cristobalite-type PNO in I212121, no. 24, +1.6% uniaxial strain along [100], other dimensions held by r²SCAN → nearest-neighbor distance averaged over all atoms 1.575 Å, smallest first-neighbour distance of phosphorus 1.563 Å, longest P bond length in the first coordination shell 1.599 Å
Fe4Al3 in I4/mmm by PBEsol (remark: without LO-TO splitting) → highest Γ-point phonon frequency 378 cm-1
In3Ba2Ge in R-3m, no. 166 by LDA → enthalpy of formation -0.57 eV/atom
Li2Cs2OIBr in I4mm, no. 107 by MACE-MPA-0 (machine-learned potential) → V/N 30.4 Å^3/atom